DFT results

Formula  System  Functional  Shortest nonbonded H···S distance between adsorbate H and surface S [Å]  Largest change in C-H bond length on adsorption [Å]
CH<sub>4</sub> adsorbed on a freestanding MoS<sub>2</sub> monolayer with one S vacancy per 16 top-layer S sites  molecular adsorption, coverage 0.72 nm⁻²  r²SCAN+rVV10  3.06  0.002